DFT results

According to r²SCAN, the (100) surface plane of cubic TaMnSb (#216) has a work function φ of 3.35 eV. According to r²SCAN+rVV10, monoclinic KTe$_4$ (#14) has an atomic volume of 38.1 Å3/atom. At the r²SCAN level, triclinic ordered CdGe$_{0.5}$Si$_{0.5}$As$_{0.5}$P$_{1.5}$ (#1) shows a magnetic moment of 0.00 μ_B/atom. According to r²SCAN+rVV10, cubic Cs$_2$TlBiTe$_3$ (#198) has a theoretical smallest direct gap of 1.52 eV. According to r²SCAN, monoclinic NaSr$_2$CoN$_3$ (#11) has an atomic volume of 18.3 Å3/atom. According to r²SCAN, trigonal RbSrCaNF$_2$ (#156) has a bulk modulus B of 54 GPa. At the r²SCAN+rVV10 level, trigonal CsPa$_3$O$_2$N$_4$ (#164) shows a theoretical density of 9.47 g/cm^3 and an energy of cohesion of 6.98 eV per atom. At the r²SCAN level, monoclinic BaSr$_2$(O$_2$)$_3$ (#12) shows a self-trapping energy of the hole polaron of 1.04 eV and a single-particle level of the hole polaron measured from the VBM of 2.43 eV. According to r²SCAN, monoclinic RbZn$_3$GaS$_5$ (#5) has a magnetic moment of 0.00 μ_B/atom. At the r²SCAN+rVV10 level, cubic GeTe (Fm-3m) shows a magnetic moment of 0.00 μ_B/atom. At the r²SCAN level, the (10$\bar{1}$) surface plane of monoclinic ordered Sr$_{0.5}$Ca$_{0.5}$O$_2$ (#5) shows an E$_{vac}$ − E$_{VBM}$ of 4.72 eV. According to r²SCAN, the (114) surface plane of tetragonal ThGe (#109) has a γ$_{surf}$ of 0.82 J m⁻². At the HSE level, tetragonal ZnInGaP$_4$H$_4$ (#113) shows a formation energy from the elements of -0.22 eV per atom. At the a learned potential, on slabs that it relaxed and DFT didn't level, InV2Cl6 (P2/m) (face: (0 0 1)) shows an area-weighted surface energy of the Wulff shape (MLIP-relaxed slabs, no DFT relaxation) of 0.23 J m⁻², an area fraction of the dominant facet family in the Wulff shape (MLIP-relaxed slabs, no DFT relaxation) of 42 %, an equilibrium morphology flatness from MLFF-optimised slabs without DFT re-optimisation of 2.84, an equilibrium crystal shape (ECS) elongation from MLFF-relaxed slabs without DFT relaxation of 1.01, a sphericity Ψ of the Wulff construction from slabs optimized with a machine-learned interatomic potential and not with DFT of 0.78 and an area fraction of {001} facets in the Wulff shape (MLIP-relaxed slabs, no DFT relaxation) of 42 %. According to r²SCAN+rVV10, rhombohedral ThCo (#166) has a magnetic moment of 0.00 μ_B/atom. According to r²SCAN, hexagonal GaTe (P63/mmc) has a theoretical density of 5.16 g/cm^3, a signed distance to the hull of all other phases (positive above) of -91 meV atom⁻¹ and an energy of cohesion of 2.99 eV per atom. Experiment gives GaTe (monoclinic, C2/m) a density of 5.44 g/cm³. At the r²SCAN level, monoclinic Ag$_8$AuTa$_7$F$_{48}$ (#12) shows a theoretical band gap of 1.00 eV. At the HSE level, monoclinic HfGeO$_4$ (#14) shows a theoretical band gap of 5.31 eV. According to r²SCAN, orthorhombic Li$_3$GaGeSe$_5$ (#33) has a magnetic moment of 0.00 μ_B/atom. According to r²SCAN, Tc9Al8Ge10 (Pmm2) has a magnetic moment of 0.00 μ_B/atom. According to r²SCAN, the (0001) surface of AgHfTi2S6 (P-31m) (slab: large) has a F adsorption energy (r2SCAN) of 0.12 eV. According to r²SCAN, tetragonal Fe$_3$Pd (#129) has a magnetic moment of 2.26 μ_B/atom. At the r²SCAN level, orthorhombic RuSbAs (#31) shows a theoretical density of 8.61 g/cm^3, a signed distance to the hull of all other phases (positive above) of 23 meV atom⁻¹ and an energy of cohesion of 4.25 eV per atom. Experimentally, RuSbAs (loellingite, Pnnm) has a density of 8.45 g/cm³ (298 K). At the r²SCAN level, tetragonal La$_2$O$_2$Te (#139) shows an effective static dielectric constant seen by a point charge of 21.2. According to r²SCAN, monoclinic BeSi$_4$O$_9$ (#5) has a formation energy from the elements of -3.00 eV per atom. According to r²SCAN, the (211) surface plane of cubic ordered Ga$_{0.5}$Al$_{0.5}$F$_3$ (#225) (remark: perhaps lowered by a distortion) has a γ$_{surf}$ of 0.86 J m⁻². According to DFT-LDA, orthorhombic K$_4$Nb$_9$O$_{16}$ (#42) has a theoretical density of 5.46 g/cm^3, a signed distance to the hull of all other phases (positive above) of 53 meV atom⁻¹ and a DOS at E$_F$ of 0.25 per eV per atom. At the r²SCAN+rVV10 level, rhombohedral LaCu$_3$ (#166) shows an atomic volume of 16.6 Å3/atom. According to r²SCAN, monoclinic CaY$_2$Be$_2$Si$_2$O$_{10}$ (#14) has an atomic volume of 10.8 Å3/atom. At the r²SCAN+rVV10 level, the (20$\bar{1}$) surface plane of monoclinic Cs$_2$GeCl$_4$ (#12) shows a γ$_{surf}$ of 0.16 J m⁻². According to HSE, cubic AcP (#225) has an atomic volume of 31.1 Å3/atom. According to r²SCAN0, triclinic BeAl$_{15}$Hf$_7$AsO$_{40}$ (#1) has a theoretical density of 5.65 g/cm^3 and a signed distance to the hull of all other phases (positive above) of 122 meV atom⁻¹.